Within B2GP-PLYP-D3(BJ)//ωB97X-D3(BJ), the gas-phase dissociative electron attachment e⁻ + HfCl2(OiPr) → HfCl2 + OiPr⁻ (remark: not checked against measurements; spin-contaminated) is found to have a thermochemical threshold energy at 0 K of 3.71 eV.

Within PBE0-D3(BJ)//ωB97X-D3(BJ), the gas-phase ion-pair dissociation e⁻ + CHClBr2 → CHClBr⁺ + Br⁻ + e⁻ (remark: not checked against measurements) is found to have a thermochemical threshold energy at 0 K of 7.41 eV.

Within r2SCAN on HSE06 geometries, antimony at the aluminum position in sapphire (Al2O3) (defect charge +1, electron spin 1/2, point symmetry ~C3) (remark: this charge is never the stable one) is found to have a net spin on all the Al atoms of 0.00 electrons, a net spin on all the O atoms of 0.66 electrons and a net spin on all the Sb atoms of 0.34 electrons.

The reaction SiH2Cl* + H* → SiH2* + HCl(g) (elimination from an adsorbed fragment; the group's Cl leaves with the other site's H, and its Si atom bonds to that site) at neighbouring atoms of two dimers in one row (Ge-SiH2Cl and Ge-H) on Si(001)-(2×1):H surface, apart from the reacting sites (2.36 nm² simulation cell) was studied in r2SCAN+rVV10 (remark: not checked against measurements), where its reaction energy (to the separated products) equals 1.87 eV, its reaction energy (to the adsorbed products, before desorption) equals 1.66 eV and its desorption energy of the gaseous product equals 0.21 eV.